Computed values

formula  case  theory  remark  result
amorphous multicomponent oxide with In, Ga and Zn cations in a mole ratio of 1:1:2  O atom (bonded to 1 In, 1 Ga and 2 Zn; to 1 In, 1 Ga and 1 Zn without the defect; 2.58 Å from the defect) at an O vacancy holding two H (charge 0; as two H on metals; the missing O was bonded to 1 Ga and 2 Zn; nearest metals Ga at 1.9 Å, Zn at 1.9 Å, Zn at 2.1 Å, Zn at 3.1 Å and Ga at 3.3 Å)  r2SCAN  such values missed their lab check; a learned potential made the glass  quadrupole coupling C_Q of ¹⁷O 4.01 MHz; field-gradient asymmetry η 0.59
amorphous multicomponent oxide with In, Ga and Zn cations in a mole ratio of 2:1:3  O atom (bonded to 2 In and 1 Zn at 1.97 to 2.15 Å), sample 4, generated by quenching, no defect introduced  r2SCAN  such values missed their lab check; a learned potential made the glass  quadrupole coupling C_Q of ¹⁷O 3.03 MHz; field-gradient asymmetry η 0.71
non-crystalline In-Ga oxide of metal composition In:Ga = 1:1  O atom (bonded to 2 In and 2 Ga at 1.91 to 2.32 Å), sample 8, generated by quenching, no defect introduced  HSE06 on r2SCAN geometries  such values missed their lab check; a learned potential made the glass  quadrupole coupling C_Q of ¹⁷O 3.37 MHz
non-crystalline In-Ga oxide of metal composition In:Ga = 2:1  O atom (of a hydroxyl; neighbours Ga at 1.86 Å (which has 5 O), In at 2.16 Å (5 O); H at 1.026 Å; 1.03 Å from the defect) at interstitial H (charge +1; as a hydroxyl; nearest metals In at 2.3 Å, Ga at 2.4 Å, Ga at 2.7 Å, In at 3.0 Å and In at 3.2 Å)  LAK on r2SCAN geometries  such values missed their lab check; a learned potential made the glass; the sign means little, as η is near 1  quadrupole coupling C_Q of ¹⁷O -4.00 MHz; field-gradient asymmetry η 0.74
non-crystalline Ga-Zn oxide of metal composition Ga:Zn = 5:1  O atom (bonded to 2 Ga and 1 Zn; 3.79 Å from the defect) at an O vacancy with one H 4.0 Å away (charge +1; as H on metal; the missing O was bonded to 3 Ga; the metals nearest to the vacant site are Ga at 1.7 Å, Ga at 2.1 Å, Ga at 2.4 Å, Ga at 3.0 Å and Ga at 3.4 Å)  LAK on r2SCAN geometries  such values missed their lab check; a learned potential made the glass; includes a lasting rearrangement of the glass  quadrupole coupling C_Q of ¹⁷O 4.87 MHz
non-crystalline In-Zn oxide of metal composition In:Zn = 1:3  O atom (bonded to 2 In and 2 Zn; 3.90 Å from the defect) at interstitial H (charge +1; as a hydroxyl; nearest metals Zn at 2.4 Å, Zn at 2.4 Å, Zn at 2.6 Å, Zn at 2.6 Å and In at 2.6 Å)  LAK on r2SCAN geometries  such values missed their lab check; a learned potential made the glass  quadrupole coupling C_Q of ¹⁷O 0.44 MHz
amorphous multicomponent oxide with In, Ga and Zn cations in a mole ratio of 3:2:1  O atom (bonded to 1 Ga and 3 Zn; 2.73 Å from the defect) at an O vacancy (charge +2; the missing O was bonded to 1 In, 1 Ga and 2 Zn; nearest metals In at 2.2 Å, Zn at 2.3 Å, Ga at 2.5 Å, Zn at 2.6 Å and In at 3.6 Å)  r2SCAN  such values missed their lab check; a learned potential made the glass; includes a lasting rearrangement of the glass  quadrupole coupling C_Q of ¹⁷O 2.80 MHz; field-gradient asymmetry η 0.76
amorphous Ga2O3  O atom (bonded to 3 Ga; 3.34 Å from the defect) at interstitial H (charge -1; as a hydroxyl; nearest metals Ga at 2.5 Å, Ga at 2.5 Å, Ga at 2.8 Å, Ga at 2.9 Å and Ga at 3.1 Å)  r2SCAN  such values missed their lab check; a learned potential made the glass; metals trap two of the electrons  quadrupole coupling C_Q of ¹⁷O 5.55 MHz; field-gradient asymmetry η 0.22
amorphous In-Ga-Zn oxide (In:Ga:Zn = 2:3:1)  O atom (bonded to 2 In and 2 Ga; 3.42 Å from the defect) at an O vacancy with one H 5.5 Å away (charge +1; as H on metal; the missing O was bonded to 1 In and 2 Ga; the metals nearest to the vacant site are Ga at 1.8 Å, Ga at 2.1 Å, In at 2.3 Å, Ga at 2.8 Å and Ga at 3.3 Å)  LAK on r2SCAN geometries  such values missed their lab check; a learned potential made the glass  quadrupole coupling C_Q of ¹⁷O -1.52 MHz
non-crystalline In-Ga oxide of metal composition In:Ga = 3:1  O atom (bonded to 2 In and 1 Ga at 1.85 to 2.13 Å) (the lower in coupling of 2 such), sample 6, generated by quenching, no defect introduced  HSE06 on r2SCAN geometries  such values missed their lab check; a learned potential made the glass  quadrupole coupling C_Q of ¹⁷O 5.25 MHz
amorphous In-Ga oxide (In:Ga = 1:5)  O atom (bonded to 1 In and 2 Ga; 2.84 Å from the defect) at an O vacancy holding two H (charge 0; as two H on metals; the missing O was bonded to 3 Ga; nearest metals Ga at 1.9 Å, Ga at 2.0 Å, Ga at 2.1 Å, Ga at 3.7 Å and Ga at 3.9 Å)  LAK on r2SCAN geometries  such values missed their lab check; a learned potential made the glass  quadrupole coupling C_Q of ¹⁷O 5.22 MHz
amorphous InGaZnO₄ generated with a cooling rate of 3 K/ps  O atom (bonded to 3 In and 1 Zn; 3.99 Å from the defect) at an O vacancy with one H 2.4 Å away (charge -1; as H on metal; the missing O was bonded to 2 Ga and 1 Zn; the metals nearest to the vacant site are Zn at 1.4 Å, Ga at 1.4 Å, Ga at 2.0 Å, Zn at 3.4 Å and Zn at 3.7 Å)  LAK on r2SCAN geometries  such values missed their lab check; a learned potential made the glass; it may ionize in a larger cell; metals trap two of the electrons, and in HSE06 such forms are almost never as stable as charge +1  quadrupole coupling C_Q of ¹⁷O 1.79 MHz